Computed values

WSiC2 (No. 156) / PET-OMat-S (machine-learned potential) / isotropic shear modulus μ (Hill approximation) 72.88 GPa / Young's modulus E in the Hill approximation 196.9 GPa / elastic modulus C11 339.2 GPa / elastic modulus C12 141.1 GPa / elastic modulus C13 142.1 GPa / elastic modulus C33 469.7 GPa